First-principles data

formula	case	functional	remark	result
the reaction 9 RhSi(s) + Rh(acac)3(g) → 2 Rh5Si3(s) + 3 SiO2(s) + 39/4 C(s) + 21/4 CH4(g)	acac: acetylacetonate	r²SCAN+rVV10//rev-vdW-DF2	this method missed its lab check, putting depositions too far uphill	electronic energy change of the reaction, ΔE -17.09 eV; Gibbs reaction energy at 200 °C, all gases at 1 bar each -19.49 eV; Gibbs reaction energy at 300 °C, all gases at 1 bar each -19.93 eV; Gibbs reaction energy at 400 °C, all gases at 1 bar each -20.33 eV
(41-54) twin interface in WC-type MoP	-	r²SCAN + Landauer transport	this method missed its lab check on pure metals' clean boundaries	specific resistance (resistance × area) 1.67 fΩ m²; R̄ 52.9 %; Landauer–Büttiker conductance per unit area 0.3171 ×10¹⁵ S/m²
Si(100)-2×1 saturated with one OH and one H per dimer (OH groups aligned on one side of the row)	band of the bend of OH bonded to Si (mixed with the motion of the slab's own bonds; 4 modes per cell), 1.2 nm² surface cell	rev-vdW-DF2	-	mean harmonic wavenumber weighted by IR intensity 897 cm-1
gas-phase reaction cyclo[C(CH3)CH2CH2CH2CH] → cyclo[C(CH3)CHCH2CHCH] + H2	-	rev-vdW-DF2//PBE0-D3(BJ)	the same calculation in ωB97M-V missed its lab check on main-group barriers	enthalpy of activation at 298 K for a single step 208.2 kJ mol⁻¹